Simulation summary

Task: estimate the PBEsol+SOC result for MnAl2Pd9 [No. 164] (remark: doubtful: it includes the strain energy of another functional's geometry).
Answer: energy relative to the composition-weighted average of MnPd3 and AlPd3 in their Pm-3m forms 1.187 meV/atom